Simulation summary

SnAsS3 in R-3, rhombohedral / rVV10 / elastic constant C33: 28.91 GPa / elastic constant C44: 11.41 GPa / highest zone-centre vibration of the computed cell: 360.6 cm⁻¹ / Poisson's ratio (Hill average): 0.366
Zr2Ti2PdPt3Si4 in Fmm2, orthorhombic / HSE06 / density: 8.468 g/cm³ / mean distance to the nearest neighbour: 2.559 Å / lattice constant a: 8.428 Å / lattice constant b: 8.438 Å / lattice constant c: 11.94 Å / mean distance from Pt to its 8 nearest neighbours: 2.585 Å
BeCd2ZnS4 in R3m, rhombohedral / r²SCAN / volume: 21 Å³ per atom
ScCa2BiO6 in R3, rhombohedral / r2SCAN+D3(BJ)-ATM / energy of formation: -2.7 eV per atom
Cs3RbAu2P2 in Pm, monoclinic, -1.5% (001) biaxial strain / r2SCAN-L / volume: 34 Å³ per atom
K2CdBr2Cl2 in C2/m, monoclinic, -1.5% (001) biaxial strain / r²SCAN (remark: without LO-TO splitting) / top optical phonon: 229 cm⁻¹
LiYCl4 in C2/m, -1% uniaxial strain along [010] / PET-OMat-S+D3(BJ) (machine-learned potential) / lowest optical phonon at the zone centre (negative if imaginary): 74.09 cm⁻¹
In2GeS in R-3m, rhombohedral, with the lattice vectors of In2SiS / HSE03 / lowest optical phonon at the zone centre (negative if imaginary): 87.98 cm⁻¹
LiSeSbS in Pm, monoclinic / rev-vdW-DF2 / bulk modulus: 32 GPa
CoPt2Ni in P2/m, +2.4% biaxial strain in the (001) plane, other dimensions held / PBEsol / lowest optical phonon at the zone centre (negative if imaginary): 70.29 cm⁻¹
NaIn3P2Te2 in P-4m2, tetragonal, -3% (001) biaxial strain / PBEsol / computed band gap: 0.2 eV
HgZn2S3 in Imm2, orthorhombic / PBEsol / computed smallest direct gap: 0.898 eV
CaLa2Te3 in P-3m1, trigonal / LDA / density of states within about 0.2 eV of the Fermi level: 0.486 states/eV per atom
Ga4AlAs3N2 in C2, monoclinic, under an applied pressure of 16 GPa / HISS / lowest optical phonon at the zone centre (negative if imaginary): 115.1 cm⁻¹
Cd2SePo in I-42d, tetragonal / r²SCAN / volume: 33 Å³ per atom
BaSrAgAuO4 in P-1 / SevenNet-l3i5 (machine-learned potential) / shear modulus (Hill average): 25.96 GPa / Young's modulus (Hill average): 69.33 GPa / highest zone-centre vibration of the computed cell: 528.2 cm⁻¹ / energy of mixing from Sr2AgAuO4 and Ba2AgAuO4 in the C2/m structure: 3.321 meV/atom / Poisson's ratio (Hill average): 0.335 / longitudinal speed of sound in a polycrystal: 3.863 km/s